Simulation summary

We ran LAK ΔSCF on r²SCAN geometries on a Ga atom (neighbours O at 1.81, 1.84, 1.86 and 1.89 Å; nearest metal Zn at 3.12 Å) in low-density a-InGaZnO₄ (ρ = 5.53 g/cm³) (no defects, quench #8) (remark: not checked against measurements; a learned potential made the glass) and found that its Ga 2p core-level binding energy shift relative to the Ga average in the defect-free film is 0.30 eV.